First-principles data

Calculations on an ordered alloy with As substituting for 1 of 16 Mo atoms in Mo (Im3̄m) (neutral Mo₁₅As supercell, space group Pm-3m, uniaxial tension along [100], transverse stresses relaxed) with DFT-r2SCAN yield a transverse strain along [010] at 1% tensile strain of -0.3 %, a transverse strain along [010] at 2.5% tensile strain of -0.7 %, a transverse strain along [010] at 5% tensile strain of -1.4 %, a transverse strain along [010] at 7.5% tensile strain of -2.1 %, a transverse strain along [010] at 10% tensile strain of -2.9 % and a transverse strain along [010] at 12.5% tensile strain of -3.7 %.
Calculations on an O atom (bonded to 1 In and 2 Ga; 2.40 Å from the defect) at an O vacancy (charge +2; the missing O was bonded to 1 In and 2 Ga; nearest metals Ga at 2.0 Å, Ga at 2.1 Å, In at 2.2 Å, Ga at 3.3 Å and Ga at 3.5 Å) in a-InGaO (In:Ga = 1:2) with LAK on r2SCAN geometries (remark: such values missed their lab check; a learned potential made the glass) yield an electric quadrupole coupling constant C_Q of the O-17 nucleus of 5.75 MHz.
Calculations on orthorhombic Pd₃Be (Cmcm) with TASK (remark: not checked against measurements) yield a ρ₀λ product along a (constant mean free path approximation) of 9.75 ×10⁻¹⁶ Ω m², a resistivity–mean free path product for transport along b, constant-λ approximation of 12.4 ×10⁻¹⁶ Ω m², a ρ₀λ product along c (constant mean free path approximation) of 14.7 ×10⁻¹⁶ Ω m² and a direction-averaged ρ₀λ product (constant mean free path approximation) of 11.9 ×10⁻¹⁶ Ω m².
With DFT-HSE06, we obtain for the Mg_Si-Ga_Si complex in 4H-SiC (4H polytype, charge 0, spin 3/2, on the hexagonal site of Si and the quasi-cubic site of Si, about Cs symmetry, nucleus: Si with 4 C at 1.82 to 1.89 Å, 1.82 Å from the atom with the most spin, mean of 2 alike) (remark: the isotropic part lacks core polarization) a smallest-magnitude principal value of the ²⁹Si hyperfine tensor of 9.95 MHz, an intermediate-magnitude principal value of the ²⁹Si hyperfine tensor of 10.9 MHz and a ²⁹Si A-tensor eigenvalue of greatest magnitude of 11.2 MHz.
Calculations on H/PtSi(011) with Si termination, H present as an atomic layer (b<a<c, H areal density 10.1 nm⁻²) with rev-vdW-DF2 (remark: this method missed its lab check on pure metals; metastable, as a structure with two adatoms bonded lies lower) yield a mean E_ads per H vs. ½ H₂(g), negative = exothermic of -0.29 eV.
Calculations on Wᵢ in diamond cubic Si (Fd3̄m) (zero net charge) with PBEsol (partly with r2SCAN force constants) + T-matrix (remark: not checked against measurements; from a small supercell, whose images affect the defect strongly) yield a lowest resonant phonon-scattering frequency, sharp or broad, from the scattering phase shifts of 5.2 THz.
With ωB97M-V//ωB97X-D3(BJ), we obtain for the gas-phase reaction between ScCl₃ and GeH₃ yielding ScCl₂ and GeH₃Cl by abstraction a κ_Eckart (highest TS, 100 °C) of 1, a κ_Eckart (highest TS, 200 °C) of 1, a κ_Eckart (highest TS, 300 °C) of 1 and a κ_Eckart (highest TS, 400 °C) of 1.
Calculations on the reaction Zr(N(CH3)2)3(Cp)* → Zr(CH3NCH2)(N(CH3)2)2(Cp)* + H* on Si-terminated ZrSi2(021) (axes c < a < b) with harmonic transition-state theory on rev-vdW-DF2 (remark: this method missed its lab check on barriers; no saddle was found on the path) yield a log10 k_fwd (s⁻¹) at 200 °C of 5.8, a log10 k_fwd (s⁻¹) at 300 °C of 7.2, a log10 k_fwd (s⁻¹) at 400 °C of 8.2, a base-10 logarithm of the per-site reverse rate constant in s⁻¹ at 300 °C and unit coverages of -0.5 and a base-10 logarithm of the reactive sticking coefficient at 300 °C of -2.2.
Calculations on a shorted capacitor of tetragonal (P4mm) BaTiO3 (001) on SrO-ended SrRuO3(001) and under TiN(001) (17 cation planes thick, ending in TiO2, cubic perovskite SrRuO3 and rock-salt TiN strained to fit the film, abrupt single-domain model) with r2SCAN+rVV10 (remark: not checked against measurements) yield a lower principal strain of the bottom electrode to fit the film (positive if tensile) of 1.2 %, a higher principal strain of the bottom electrode to fit the film (positive if tensile) of 1.2 %, a lower principal strain of the top electrode to fit the film (positive if tensile) of -6.1 % and a higher principal strain of the top electrode to fit the film (positive if tensile) of -6.1 %.
With r2SCAN with HSE06 band edges, we obtain for Au_Ca in cubic CaF₂ (Fm3̄m) (remark: spin-orbit coupling matters here, and is left out; less sure for a partly filled d or f shell; the host's gap may be too narrow; this method missed its lab check) a (+1/0) thermodynamic transition level above the valence band edge of 2.71 eV, a (+1/0) thermodynamic transition level below the conduction band edge of 6.73 eV, a (0/-1) thermodynamic transition level above the valence band edge of 4.37 eV and a (0/-1) thermodynamic transition level below the conduction band edge of 5.08 eV.
With r2SCAN on r2SCAN+rVV10 geometries, we obtain for a surface Al atom (bonded to F and 3 O; 1.6 Å below the adsorbate-free surface's top heavy atom) beside intact adsorbed AlMe2(OiPr) on amorphous Al₂O₃ with 7.2 F atoms/nm² (adsorbed at a surface density of 0.90 × 10¹⁴ per cm²) (remark: one small patch, and a learned potential made the glass; the surface is metastable, as it has a lower form; a bond of the surface opens) a Q_Bader of Al (ground state) of 2.49 e and an Al Bader charge (core-hole state, incl. hole charge) of 2.96 e.
With HISS, we obtain for Sb on Ga's site in zinc-blende GaP (F-43m) (net spin 0 μB at charge +2 and 1 μB at charge +1) (remark: from an extrapolated curve; such barriers missed their lab check, and real ones can be far lower) a classical electron-capture energy barrier from the crossing of the configuration-coordinate curves, initial charge +2 of 1.20 eV.
Calculations on the gas-phase conversion of Rh(CH₃O)₂F₄ to Rh(CH₃O)₃F₃ via protonolysis by CH₃OH with release of HF with PBE0-D3(BJ)//ωB97X-D3(BJ) (remark: the same calculation in ωB97M-V missed its lab check on transition metals' reaction enthalpies) yield a ΔH_rxn at 298 K of -55.2 kJ/mol.
Calculations on the reaction Zn* + F* + Htfac(g) → Zn(tfac)* + HF(g) (tfac = trifluoroacetylacetonate) at a top Zn atom (originally bonded to 5 F) on ZnF₂ (110) surface (surface area of 1.65 nm² per cell) with rev-vdW-DF2//r2SCAN+rVV10 (remark: not checked against measurements) yield a ΔE_rxn for the ligand-uptake step of -0.22 eV.
Calculations on the CoSi(100) slab with one Pd atom substituted at the Si site 0.6 Å below its Co/Si-terminated surface with BEEF-vdW on rescaled rev-vdW-DF2 geometries (remark: the same calculation in rev-vdW-DF2 missed its lab check on pure metals) yield a segregation energy relative to the equivalent site 4.4 Å below the surface (negative if this site is favored) of -0.66 eV.
Calculations on the band of the bend of OH bonded to Si (mixed with the Si-O stretch of OH bonded to Si; motion of the slab's own bonds; one mode per cell) on Si0.5Ge0.5(100), with OH on each dimer's Si and H on its Ge, on alternate sides of the row (1.2 nm² cell) with rev-vdW-DF2 (remark: not checked against measurements; one random arrangement of the alloy) yield an absolute IR intensity A per cell (E-field perpendicular to the surface) of 19 km/mol.